Simulation summary

Compound; Symmetry; Case; Theory; Seebeck coefficient S at T = 300 K and doping concentration 1e+18 cm⁻³ [μV K⁻¹]; Seebeck coefficient S at T = 300 K and doping concentration 1e+19 cm⁻³ [μV K⁻¹]; Seebeck coefficient S at T = 300 K and doping concentration 1e+20 cm⁻³ [μV K⁻¹]; Seebeck coefficient S at T = 300 K and doping concentration 1e+21 cm⁻³ [μV K⁻¹]
NaGe2N3; Cmc21; holes; HSE06 + SOC; 740; 542; 344; 156